bare In$_{0.5}$Ga$_{0.5}$As(110) surface, I atom (in H2ISi; bonded to Si) of reacted SiH2I2 (split into H2ISi (on As) and I (on In)), 0.69 nm⁻² coverage / r2SCAN ΔSCF on r2SCAN+rVV10 geometries (remark: its lab check passed, but had no case like this; the alloy is an ordered stand-in; other products may be lower) / I 3d5/2 core-level binding energy (CLBE, from the surface's pre-adsorption vacuum level, aligned to one measured peak) 625.31 eV
hydroxylated monoclinic HfO$_{2}$ (-111) facet with 2.3 terminal OH and 2.3 μ-OH groups per nm², I atom (bonded to Ti, and to Hf of the surface; one of 3 alike) of intact adsorbed TiI4, 0.76 nm⁻² coverage / r2SCAN ΔSCF on r2SCAN+rVV10 geometries (remark: its lab check passed, but had no case like this; a bond of the surface opens) / I 3d5/2 core-level binding energy (CLBE, from the surface's pre-adsorption vacuum level, aligned to one measured peak) 624.55 eV
bare MgO(100) surface, I atom (bonded to Si, and to Mg of the surface; one of 2 alike) of intact adsorbed SiH2I2, 0.71 nm⁻² coverage / HSE06 ΔSCF on r2SCAN+rVV10 geometries (remark: its lab check passed, but had no case like this) / I 3d5/2 core-level binding energy (CLBE, from the surface's pre-adsorption vacuum level, aligned to one measured peak) 623.83 eV
bare β-Ga2O3(010), I atom (bonded to Ga of the surface) of reacted SiH2I2 (split into SiH2 (on O) and 2 × I (on Ga)), coverage 0.73 per nm² / PBEsol ΔSCF on r2SCAN+rVV10 geometries (remark: its lab check passed, but had no case like this; the surface is metastable, as it has a lower form; other products may be lower) / I 3d5/2 core-level binding energy (CLBE, from the surface's pre-adsorption vacuum level, aligned to one measured peak) 625.14 eV